First-principles data

MgRuO4 in P21/c by DFT-r2SCAN -> electrons per atom (filled shells, Ru 4d) 5.4, band centre from the Fermi level (filled shells, Ru 4d) -4.77 eV, electrons per atom (filled shells, O 2p) 4.9, band centre from the Fermi level (filled shells, O 2p) -3.20 eV